## Y2TeSeF2 (C2/m)
DFT-r2SCAN results
shortest Y–X distance (X in the first shell): 2.364 Å
longest Y bond length in the first coordination shell: 3.004 Å

## ordered YAgSe₁.₅S₀.₅ (Cm, #8)
DFT-r2SCAN results
shortest Y–X distance (X in the first shell): 2.761 Å
longest Y bond length in the first coordination shell: 2.889 Å